Simulation summary

crystal & system & theory & remark & result \\
\hline
slab model of the orthorhombic Pca21 HfO$_{2}$ (111) surface (free-standing, 2 cation layers) & polar axis c, in-plane lattice relaxed, with areas as cut, bare, faces named by its polarization as cut & r²SCAN+rVV10 & not checked against measurements; the film left that phase as it relaxed, and what it became depends on the search & mean M–(μ_3-O) bond distance on the face with positive bound charge 2.11 angstrom; ⟨q$_{Bader}$⟩ of O_3c at the positive polar surface -1.31 e; mean M–(μ_4-O) bond distance on the face with positive bound charge 2.16 angstrom; ⟨q$_{Bader}$⟩ of O_4c at the positive polar surface -1.34 e \\
gallium nitride & potassium substituting for gallium, net spin 0 μB at charge +2 and 1 μB at charge +1 & DD-r²SCAN & the spin is unsure; may be a broken-symmetry spin state; other motions may carry the capture; such barriers missed their lab check, and real ones can be far lower & nonradiative electron capture barrier in the Marcus approximation, charge state +2 before capture 2.15 eV \\